Computed values

According to WC, tetragonal ordered PbSe0.5Te0.5 (space group P4/mmm) (remark: doubtful: it includes the strain energy of another functional's geometry) has an energy of formation of -0.41 eV per atom.

At the MS2 level, cubic SiV (space group Fm-3m) shows an energy of formation of 0.14 eV per atom.

According to SOGGA11, tetragonal BaGe3Ni (space group I4mm) has an energy of formation of -0.58 eV per atom.

According to r2SCAN, La2Ni4InSi3 (space group P-4m2) has an energy of formation of -0.67 eV per atom.